DFT results

CaNiAl9 (space group P63/mmc); r²SCAN; superconducting temperature at other mu star (0.10) 0.29 K; superconducting temperature at other mu star (0.16) 0.00 K
AgAl3As2Te2 (space group P-4m2); HSE06 + spin-orbit coupling; undoped Seebeck coefficient (a, 900 K) -192 μV/K; undoped Seebeck coefficient (c, 900 K) -206 μV/K